DFT results

Rb2KTlI4 [P2/m], +1.2% uniaxial strain along [100] | LMBJ | calculated smallest valence-to-conduction band gap at the same k-point: 4.631 eV
Cd2GeSe4 [I-42m, No. 121], biaxially strained by +2.4% in the (001) plane, cell otherwise fixed | CAM-B3LYP+SOC | calculated smallest valence-to-conduction band gap at the same k-point: 4.454 eV